First-principles data

Formula; System; Functional; Remark; Result
amorphous indium gallium zinc oxide with an atomic ratio of In:Ga:Zn = 2:2:1; defect-free, melt-quenched sample 4; LAK ΔSCF on r2SCAN geometries; "such values missed their lab check; a learned potential made the glass"; "change in the mean binding-energy difference O 1s less In 3d (relative to crystalline In2O3) 0.11 eV; change in the mean binding-energy difference O 1s less Ga 2p (relative to crystalline β-Ga2O3) -0.21 eV; change in the mean binding-energy difference O 1s less Zn 2p (relative to crystalline ZnO) -0.35 eV"
amorphous InGaZnO4 (cooled at 3 K/ps); defect-free; LAK ΔSCF on r2SCAN geometries; "such values missed their lab check; a learned potential made the glass"; "change in the mean binding-energy difference O 1s less In 3d (relative to crystalline In2O3, highest of 7 quenched samples) 0.20 eV; scatter (1σ) of the change in the mean binding-energy difference O 1s less In 3d (over 7 quenched samples) 0.07 eV; change in the mean binding-energy difference O 1s less Zn 2p (relative to crystalline ZnO, mean over 7 quenched samples) -0.32 eV; change in the mean binding-energy difference O 1s less Zn 2p (relative to crystalline ZnO, lowest of 7 quenched samples) -0.45 eV; change in the mean binding-energy difference O 1s less Zn 2p (relative to crystalline ZnO, highest of 7 quenched samples) -0.13 eV; scatter (1σ) of the change in the mean binding-energy difference O 1s less Zn 2p (over 7 quenched samples) 0.11 eV"
amorphous In-Ga-Zn oxide (In:Ga:Zn = 1:1:4); defect-free, quenched sample 3; HSE06 ΔSCF on r2SCAN geometries; "such values missed their lab check; a learned potential made the glass"; "change in the mean binding-energy difference O 1s less In 3d (relative to crystalline In2O3) 0.13 eV; change in the mean binding-energy difference O 1s less Ga 2p (relative to crystalline β-Ga2O3) -0.18 eV; change in the mean binding-energy difference O 1s less Zn 2p (relative to crystalline ZnO) -0.12 eV"
a-In-Ga-O (cation ratio In:Ga = 1:2); defect-free, melt-quenched sample 1; r2SCAN ΔSCF; "such values missed their lab check; a learned potential made the glass"; "change in the mean binding-energy difference O 1s less In 3d (relative to crystalline In2O3) 0.13 eV; change in the mean binding-energy difference O 1s less Ga 2p (relative to crystalline β-Ga2O3) -0.31 eV"